First-principles data

Task: estimate the r²SCAN+rVV10 result for SnGeSe2 (R3m).
Answer: modulus of elasticity in shear 22 GPa and Young's modulus (Y) 55 GPa

Q: What does r²SCAN+rVV10 give for TaSe4 (C2/c)?
A: The modulus of elasticity in shear is 17 GPa and the Young's modulus (Y) is 43 GPa.

Task: estimate the r²SCAN+rVV10 result for HfBi4 (P4/mcc).
Answer: modulus of elasticity in shear 16 GPa and Young's modulus (Y) 41 GPa

Task: estimate the r²SCAN result for FeIr5 (C2/m).
Answer: modulus of elasticity in shear 189 GPa and Young's modulus (Y) 476 GPa

Task: estimate the r²SCAN+rVV10 result for Fe3NiAs4 (Pm).
Answer: modulus of elasticity in shear 81 GPa and Young's modulus (Y) 195 GPa

Task: estimate the r²SCAN+rVV10 result for BiCuSe (Pnma).
Answer: modulus of elasticity in shear 15 GPa and Young's modulus (Y) 40 GPa

Q: What does r²SCAN+rVV10 give for Ni2Te4Br (Cmcm)?
A: The modulus of elasticity in shear is 11 GPa and the Young's modulus (Y) is 29 GPa.

Q: What does r²SCAN+rVV10 give for SrBi2O6 (P-31m)?
A: The modulus of elasticity in shear is 39 GPa and the Young's modulus (Y) is 101 GPa.

Task: estimate the GGA-PBEsol result for MgZr8 (Cmcm).
Answer: modulus of elasticity in shear 35 GPa and Young's modulus (Y) 93 GPa

Q: What does r²SCAN give for Nb3PN (Cmcm)?
A: The modulus of elasticity in shear is 118 GPa and the Young's modulus (Y) is 306 GPa.

Task: estimate the r²SCAN result for Ho5Tl4 (P63/mcm).
Answer: modulus of elasticity in shear 30 GPa and Young's modulus (Y) 78 GPa

Q: What does r²SCAN give for MnPd2Cd (I4/mmm)?
A: The modulus of elasticity in shear is 51 GPa and the Young's modulus (Y) is 136 GPa.

Q: What does r²SCAN give for Sc10As3Se3 (P-62m)?
A: The modulus of elasticity in shear is 54 GPa and the Young's modulus (Y) is 135 GPa.

Task: estimate the r²SCAN+rVV10 result for thiospinel CuHf2S4.
Answer: modulus of elasticity in shear 37 GPa and Young's modulus (Y) 98 GPa

Task: estimate the r²SCAN result for V2InN (P63/mmc).
Answer: modulus of elasticity in shear 63 GPa and Young's modulus (Y) 162 GPa

Task: estimate the r²SCAN result for kravtsovite (PdAg2S).
Answer: modulus of elasticity in shear 15 GPa and Young's modulus (Y) 43 GPa

Q: What does r²SCAN give for V2Si (Pnma) (no spin)?
A: The modulus of elasticity in shear is 116 GPa and the Young's modulus (Y) is 292 GPa.

Q: What does r²SCAN+rVV10 give for Mn3GaC (Pm-3m)?
A: The modulus of elasticity in shear is 71 GPa and the Young's modulus (Y) is 178 GPa.

Task: estimate the r²SCAN result for Ni8Ge (I4/mmm).
Answer: modulus of elasticity in shear 90 GPa and Young's modulus (Y) 237 GPa

Q: What does r²SCAN give for NaEuOsH6 (F-43m)?
A: The modulus of elasticity in shear is 30 GPa and the Young's modulus (Y) is 75 GPa.

Q: What does r²SCAN+U+rVV10 give for Mg4NiO4(OH)2 (R-3m)?
A: The modulus of elasticity in shear is 84 GPa and the Young's modulus (Y) is 202 GPa.

Task: estimate the r²SCAN+rVV10 result for Mg4RhAg3 (P4/mmm).
Answer: modulus of elasticity in shear 43 GPa and Young's modulus (Y) 110 GPa

Task: estimate the r²SCAN result for MgNiIn (Fddd).
Answer: modulus of elasticity in shear 38 GPa and Young's modulus (Y) 99 GPa

Task: estimate the r²SCAN+rVV10 result for ErTl7 (Fm-3m).
Answer: modulus of elasticity in shear 14 GPa and Young's modulus (Y) 37 GPa

Q: What does r²SCAN give for Sm3ThN4 (Cmmm)?
A: The modulus of elasticity in shear is 105 GPa and the Young's modulus (Y) is 261 GPa.

Task: estimate the r²SCAN+rVV10 result for tetragonal YOF (P4/nmm).
Answer: modulus of elasticity in shear 59 GPa and Young's modulus (Y) 156 GPa

Task: estimate the r²SCAN result for SrHf(PO4)2 (C2/m).
Answer: modulus of elasticity in shear 44 GPa and Young's modulus (Y) 108 GPa

Task: estimate the r²SCAN result for Hf3Sb (I-4).
Answer: modulus of elasticity in shear 57 GPa and Young's modulus (Y) 147 GPa

Q: What does GGA-PBEsol give for Mg7CrTa16O48 (Fmmm)?
A: The modulus of elasticity in shear is 94 GPa and the Young's modulus (Y) is 241 GPa.

Q: What does r²SCAN give for Fe2Ir (P4/mmm)?
A: The modulus of elasticity in shear is 100 GPa and the Young's modulus (Y) is 263 GPa.

Q: What does r²SCAN+rVV10 give for SmGaTe2 (P21/m)?
A: The modulus of elasticity in shear is 38 GPa and the Young's modulus (Y) is 93 GPa.

Q: What does r²SCAN+U give for Y2Mo4O15 (P21/c)?
A: The modulus of elasticity in shear is 29 GPa and the Young's modulus (Y) is 71 GPa.